Calculated properties

Q: What does r2SCAN give for Al12Pt7Sr2 (P-6, #174)?
A: The unscreened intraband plasma energy is 3.60 eV, the minimum unscreened ħω_p over polarizations is 2.33 eV, the position of the lowest plasmon resonance is 16.38 eV, the plasmonic figure of merit −ε′/ε″ at 633 nm is 0.13, the solar absorptance of an opaque sample is 40 % and the visible light transmittance of a 10 nm film is 29 %.